Computed values

| formula | system | method | remark | ΔE‡ relative to the adsorbed reactants [eV] | E(TS) − E(separated reactants) [eV] | reverse barrier height measured from the adsorbed product state [eV] | largest forward energy span between any two states of the reaction profile, including desorption [eV] |
|---|---|---|---|---|---|---|---|
| amorphous SiO2 terminated with free OH groups at 1.4 per nm² | etch step (*O)Si(OH)3 + H2O(g) + H2O(g) → *OH + H2O(g) + Si(OH)4(g) (H2O breaking the last Si-O back bond, with a second H2O as the proton's relay; once the site has reacted with 2 H2O), reacting Si initially has O nearest neighbors at 1.62, 1.63, 1.63 and 1.64 Å and loses its bond to the one at 1.64 Å, 1.45 nm² cell | HSE06-D3(BJ)//r2SCAN+rVV10 | r2SCAN+rVV10 missed its lab check on barriers; a higher saddle may lie on the way; one patch of a glass that a learned potential made; one site of one small amorphous model; the barrier may be largely the molecule's release from another site; the surface is metastable, as it has a lower form | 2.32 | 0.08 | 0.81 | 3.18 |